According to DFT (r2SCAN), an O atom (bonded to 1 In, 1 Ga and 1 Zn; 3.68 Å from the defect) at an O vacancy (charge +2; the missing O was bonded to 1 In, 1 Ga and 2 Zn; nearest metals Zn at 1.8 Å, Zn at 1.8 Å, Ga at 2.7 Å, In at 3.0 Å and Zn at 3.0 Å) in amorphous InGaZnO4 (cooled at 3 K/ps) (remark: such values missed their lab check; a learned potential made the glass; includes a lasting rearrangement of the glass) has a quadrupole coupling C_Q of ¹⁷O of 2.22 MHz and a field-gradient asymmetry η of 0.82.